{"compound": "gas-phase dissociative ionization e⁻ + Sn(OEt)4 → Sn(OEt)3⁺ + OEt + 2 e⁻", "method": "ωB97M-V//ωB97X-D3(BJ)", "remark": "not checked against measurements; a structure keeps a stray imaginary mode", "thermodynamic threshold energy at 0 K [eV]": 10.40}
{"compound": "gas-phase ion-pair formation e⁻ + Hf(NH2)2(NMe2) → Hf(NH2)2⁻ + NMe2⁺ (rearranged) + e⁻", "method": "CCSD(T)//ωB97X-D3(BJ)", "remark": "not checked against measurements", "thermodynamic threshold energy at 0 K [eV]": 9.36}
{"compound": "the gas-phase dissociative ionization e⁻ + Ti(NMe2)(OH) → Ti(OH) + NMe2⁺ (rearranged) + 2 e⁻", "method": "B2GP-PLYP-D3(BJ)//ωB97X-D3(BJ)", "remark": "not checked against measurements; a ground state's spin is unsure", "thermodynamic threshold energy at 0 K [eV]": 9.43}
{"compound": "gas-phase dissociative ionization e⁻ + SnH3(hmds) → SnH2(hmds) + H⁺ + 2 e⁻", "system": "hmds: bis(trimethylsilyl)amido", "method": "r2SCAN-D4//ωB97X-D3(BJ)", "remark": "not checked against measurements", "thermodynamic threshold energy at 0 K [eV]": 16.58}
{"compound": "gas-phase ion-pair formation e⁻ + AsMe2(SiMe3) → AsMe(SiMe3)⁺ (rearranged) + CH3⁻ + e⁻", "method": "B2GP-PLYP-D3(BJ)//ωB97X-D3(BJ)", "remark": "not checked against measurements", "thermodynamic threshold energy at 0 K [eV]": 9.89}
{"compound": "the gas-phase dissociative ionization e⁻ + TiCl3(dmp) → TiCl2(dmp)⁺ + Cl + 2 e⁻", "system": "dmp: 3-dimethylaminopropyl", "method": "PBE0-D3(BJ)//ωB97X-D3(BJ)", "remark": "not checked against measurements", "thermodynamic threshold energy at 0 K [eV]": 10.06}
{"compound": "gas-phase dissociative electron attachment e⁻ + MnCp(CO)(PF3) → Mn(CO)(PF3)⁻ + Cp", "method": "r2SCAN-D4//ωB97X-D3(BJ)", "remark": "not checked against measurements; the double hybrid and the other functionals disagree; a ground state's spin is unsure", "thermodynamic threshold energy at 0 K [eV]": 2.63}
{"compound": "gas-phase dissociative ionization e⁻ + YH(NMe2)2 → Y(NMe2)2 + H⁺ + 2 e⁻", "method": "r2SCAN-D4//ωB97X-D3(BJ)", "remark": "not checked against measurements", "thermodynamic threshold energy at 0 K [eV]": 16.56}
{"compound": "the gas-phase dissociative ionization e⁻ + PH2(NiPr2) → PH2 + NiPr2⁺ (rearranged) + 2 e⁻", "method": "CCSD(T)//ωB97X-D3(BJ)", "remark": "not checked against measurements", "thermodynamic threshold energy at 0 K [eV]": 7.40}
{"compound": "gas-phase ion-pair formation e⁻ + Se(OH)(OtBu) → Se(OH)⁻ + OtBu⁺ (rearranged) + e⁻", "method": "B2GP-PLYP-D3(BJ)//ωB97X-D3(BJ)", "remark": "not checked against measurements", "thermodynamic threshold energy at 0 K [eV]": 6.65}
{"compound": "reaction WCl3Br2(g) + e⁻ → WCl3Br⁺(g) + Br⁻(g) + e⁻", "method": "CCSD(T)//ωB97X-D3(BJ)", "remark": "not checked against measurements; some of this molecule's thresholds have a large triples correction", "thermodynamic threshold energy at 0 K [eV]": 6.86}
{"compound": "gas-phase dissociative ionization e⁻ + Se(NH2)(NEt2) → Se(NEt2) + NH2⁺ + 2 e⁻", "method": "PBE0-D3(BJ)//ωB97X-D3(BJ)", "remark": "not checked against measurements", "thermodynamic threshold energy at 0 K [eV]": 13.21}
{"compound": "gas-phase dissociative ionization e⁻ + AsMe2(NiPr2) → AsMe(NiPr2) + CH3⁺ + 2 e⁻", "method": "r2SCAN-D4//ωB97X-D3(BJ)", "remark": "not checked against measurements", "thermodynamic threshold energy at 0 K [eV]": 12.50}
{"compound": "gas-phase dissociative ionization e⁻ + GeMe3(dmp) → GeMe2(dmp)⁺ + CH3 + 2 e⁻", "system": "dmp: 3-dimethylaminopropyl", "method": "B2GP-PLYP-D3(BJ)//ωB97X-D3(BJ)", "remark": "not checked against measurements", "thermodynamic threshold energy at 0 K [eV]": 7.31}
{"compound": "gas-phase ion-pair formation e⁻ + SbMe2(NHtBu) → SbMe2⁻ + NHtBu⁺ (rearranged) + e⁻", "method": "B2GP-PLYP-D3(BJ)//ωB97X-D3(BJ)", "remark": "not checked against measurements", "thermodynamic threshold energy at 0 K [eV]": 6.68}
{"compound": "the gas-phase ion-pair formation e⁻ + TeMe(OtBu) → TeMe⁻ + OtBu⁺ (rearranged) + e⁻", "method": "CCSD(T)//ωB97X-D3(BJ)", "remark": "not checked against measurements", "thermodynamic threshold energy at 0 K [eV]": 6.55}
{"compound": "gas-phase dissociative ionization e⁻ + IrCp(NCMe) → IrCp⁺ + MeCN + 2 e⁻", "system": "NCMe: acetonitrile", "method": "ωB97M-V//ωB97X-D3(BJ)", "remark": "not checked against measurements", "thermodynamic threshold energy at 0 K [eV]": 9.31}
{"compound": "gas-phase dissociative electron attachment e⁻ + VCl3(NEt2) → VCl2(NEt2) + Cl⁻", "method": "PBE0-D3(BJ)//ωB97X-D3(BJ)", "remark": "not checked against measurements; a structure keeps a stray imaginary mode", "thermodynamic threshold energy at 0 K [eV]": -0.20}
{"compound": "the gas-phase ion-pair formation e⁻ + TeCl(OtBu) → Te(OtBu)⁺ + Cl⁻ + e⁻", "method": "CCSD(T)//ωB97X-D3(BJ)", "remark": "not checked against measurements", "thermodynamic threshold energy at 0 K [eV]": 7.13}
{"compound": "gas-phase dissociative ionization e⁻ + BH(iPr)2 → B(iPr)2⁺ + H + 2 e⁻", "method": "PBE0-D3(BJ)//ωB97X-D3(BJ)", "remark": "not checked against measurements", "thermodynamic threshold energy at 0 K [eV]": 9.95}
{"compound": "the gas-phase dissociative ionization e⁻ + Cr(CO)5(NCMe) → Cr(CO)4(NCMe)⁺ + CO + 2 e⁻", "system": "NCMe: acetonitrile", "method": "r2SCAN-D4//ωB97X-D3(BJ)", "remark": "not checked against measurements; the double hybrid and the other functionals disagree; a ground state's spin is unsure", "thermodynamic threshold energy at 0 K [eV]": 8.99}
{"compound": "gas-phase ion-pair formation e⁻ + MnCp(CO)2(PF3) → Mn(CO)2(PF3)⁺ + Cp⁻ + e⁻", "method": "B2GP-PLYP-D3(BJ)//ωB97X-D3(BJ)", "remark": "not checked against measurements; the double hybrid and the other functionals disagree", "thermodynamic threshold energy at 0 K [eV]": 11.19}
{"compound": "gas-phase dissociative ionization e⁻ + Ge(NMe2) → Ge + NMe2⁺ (rearranged) + 2 e⁻", "method": "B2GP-PLYP-D3(BJ)//ωB97X-D3(BJ)", "remark": "not checked against measurements; an atom's spin-orbit lowering may be too small", "thermodynamic threshold energy at 0 K [eV]": 9.00}
{"compound": "gas-phase dissociative electron attachment e⁻ + CrCp(NH2) → CrCp⁻ + NH2", "method": "B2GP-PLYP-D3(BJ)//ωB97X-D3(BJ)", "remark": "not checked against measurements", "thermodynamic threshold energy at 0 K [eV]": 2.78}